DFT results

DFT-PBEsol run on TaMo6 (I4/mmm) finished: lowest zone-centre optic mode frequency (negative when imaginary) = 84.85 cm^-1
PET-MAD-S 1.6 (machine-learned potential) run on Pd5Ag2Sb (I4/mmm) finished: lowest zone-centre optic mode frequency (negative when imaginary) = 89.18 cm^-1
DFT-PBEsol run on Ti2ZrMoC4 (C2/m) finished: lowest zone-centre optic mode frequency (negative when imaginary) = 167.3 cm^-1
SevenNet-0 (machine-learned potential) run on TaW4Ru4 (I4/mmm) finished: lowest zone-centre optic mode frequency (negative when imaginary) = 56.11 cm^-1
DFT-PBEsol run on PbCdSe2 (P4/mmm) finished: lowest zone-centre optic mode frequency (negative when imaginary) = 24.55 cm^-1
PET-MAD-S 1.6 (machine-learned potential) run on In5AlP6 (C2/m) finished: lowest zone-centre optic mode frequency (negative when imaginary) = 35.31 cm^-1
DFT (LDA) run on KAgCl3 (R-3c) finished: lowest zone-centre optic mode frequency (negative when imaginary) = -28.17 cm^-1
PET-OMAD-S (machine-learned potential) run on K2CdSnI6 (R3) finished: lowest zone-centre optic mode frequency (negative when imaginary) = 29.67 cm^-1
GFN1-xTB (tight binding) run on ZrRu7 (Fm-3m) finished: lowest zone-centre optic mode frequency (negative when imaginary) = -128.4 cm^-1
DFT-PBEsol run on Ca3BiClBr2 (P4/mmm) finished: lowest zone-centre optic mode frequency (negative when imaginary) = -25.60 cm^-1
GFN1-xTB (tight binding) run on Ge6O (P-31m) (remark: doubtful) finished: lowest zone-centre optic mode frequency (negative when imaginary) = -200.9 cm^-1
DFT-PBEsol run on Nb3GaC2 (P63/mmc) finished: lowest zone-centre optic mode frequency (negative when imaginary) = 63.94 cm^-1
SevenNet-0 (machine-learned potential) run on ZrTiPd2 (P4/mmm) finished: lowest zone-centre optic mode frequency (negative when imaginary) = -56.36 cm^-1
PET-OMat-S+D3(BJ) (machine-learned potential) run on NaBaCdSb (F-43m) finished: lowest zone-centre optic mode frequency (negative when imaginary) = 65.21 cm^-1
SevenNet-l3i5 (machine-learned potential) run on La2PdAgO6 (R-3) finished: lowest zone-centre optic mode frequency (negative when imaginary) = 100.9 cm^-1
PBEsol+D3(BJ) run on CdMg4S2Se3 (I-4m2) finished: lowest zone-centre optic mode frequency (negative when imaginary) = 39.56 cm^-1
rVV10 run on C2H9N4O4As (Cc), pressurized to 1 GPa finished: lowest zone-centre optic mode frequency (negative when imaginary) = 39.36 cm^-1
PET-OMat-S (machine-learned potential) run on Fe2CoPt3Ni2 (R3m) finished: lowest zone-centre optic mode frequency (negative when imaginary) = 35.12 cm^-1
PET-OMat-S (machine-learned potential) run on YAgAl (P-6m2) finished: lowest zone-centre optic mode frequency (negative when imaginary) = 79.33 cm^-1
r2SCAN+D3(BJ) run on C8H8BrNO2 (P21) finished: lowest zone-centre optic mode frequency (negative when imaginary) = 26.20 cm^-1
BLYP run on CsBaP (F-43m) finished: lowest zone-centre optic mode frequency (negative when imaginary) = 69.45 cm^-1
MACE-MPA-0 (machine-learned potential) run on Bi3NbO7 (C2221) finished: lowest zone-centre optic mode frequency (negative when imaginary) = -97.18 cm^-1
GFN1-xTB (tight binding) run on PbGe8Si3 (P3m1) finished: lowest zone-centre optic mode frequency (negative when imaginary) = 19.17 cm^-1
DFT-PBEsol run on Cu4SnSb (P4mm) finished: lowest zone-centre optic mode frequency (negative when imaginary) = 79.14 cm^-1
DFT (LDA) run on Co2PtPd (P4/nmm) finished: lowest zone-centre optic mode frequency (negative when imaginary) = 60.94 cm^-1
PET-OMat-S (machine-learned potential) run on Pt4Cu3Ag2 (Imm2) finished: lowest zone-centre optic mode frequency (negative when imaginary) = 68.93 cm^-1
HSE06+D3 run on SiH8 (I-4m2), pressurized to 0.5 GPa finished: lowest zone-centre optic mode frequency (negative when imaginary) = 65.66 cm^-1
GFN1-xTB (tight binding) run on TaPd8 (I4/mmm) finished: lowest zone-centre optic mode frequency (negative when imaginary) = 83.65 cm^-1
PET-OMat-S (machine-learned potential) run on Sr2Co2CP2 (C2/m) finished: lowest zone-centre optic mode frequency (negative when imaginary) = 107.3 cm^-1
DFT (LDA) run on xenon (P63/mmc), pressurized to 1.5 GPa finished: lowest zone-centre optic mode frequency (negative when imaginary) = 35.79 cm^-1
EAM (force field) run on B2 WMo, ε_biax = +2% in the (001) plane, all other strains zero finished: lowest zone-centre optic mode frequency (negative when imaginary) = 176.9 cm^-1
DFT-PBEsol run on MnRhCoSi (F-43m) finished: lowest zone-centre optic mode frequency (negative when imaginary) = 225.7 cm^-1